First-principles data

Q: What does r²SCAN+rVV10 give for the reaction Al-O + HBr → Al-Br + H-O of one molecule with one Al-O bond in amorphous Al2SiO5 (at one 1.92 Å bond picked for a low transition state and for a low product, with the attacked Al bonded to 5 O, and the leaving O to 3 Al at angles of 124° and 127° to the bond, with the molecule beside it, before it reacts) (remark: a learned potential made the glass)?
A: The leaving-group distance d(Al–O_lg) at the attacked Al is 1.92 Å, the distance between the attacked Al and the Br of the molecule is 3.57 Å, the r(Br_mol···H_transferred) is 1.50 Å and the distance between the leaving O and the transferred H is 3.89 Å.

Task: estimate the r²SCAN+rVV10 result for the reaction Al-O + H2 → Al-H + H-O of one molecule with one Al-O bond in a-HfAl2O5 (at one 1.73 Å bond picked for a low product, with the attacked Al bonded to 4 O, and the leaving O to 3 Al at angles of 116° and 125° to the bond, with the molecule beside it, before it reacts) (remark: a learned potential made the glass).
Answer: leaving-group distance d(Al–O_lg) at the attacked Al 1.73 Å, d(Al–H) between the attacked atom and the attacking atom from the molecule 3.29 Å, distance between the attacking H of the molecule and the transferred H 0.74 Å and distance between the leaving O and the transferred H 3.30 Å

Task: estimate the r²SCAN+rVV10 result for the reaction Al-O + H2O → Al-OH + H-O of one molecule with one Al-O bond in a-LaAlO3 (at one 1.71 Å bond picked for a low transition state, with the attacked Al bonded to 4 O, and the leaving O to 1 Al and 2 La at angles of 128° and 130° to the bond, at the transition state) (remark: a learned potential made the glass; other bonds change too; the attacked bond doesn't fully break).
Answer: leaving-group distance d(Al–O_lg) at the attacked Al 1.84 Å, distance between the attacked Al and the O of the molecule 2.29 Å, r(O_mol···H_transferred) 1.59 Å and distance between the leaving O and the transferred H 1.00 Å